Computed values

formula	method	remark	substitution energy (Ga taken from gaseous GaH3 minus 3/2 H2, Ta returned to solid Ta) [eV]
Ga_Ta defect at a depth of 3.7 Å in N-terminated ε-TaN(10-11)	r2SCAN+rVV10 on rescaled rev-vdW-DF2 geometries	the same calculation in rev-vdW-DF2 missed its lab check on pure metals	2.88